orthorhombic Hf2MgO5 (No. 63); GGA-PBEsol; calculated minimum direct band gap: 4.773 eV
portlandite (CaH2O2); DFT-LDA; calculated minimum direct band gap: 4.066 eV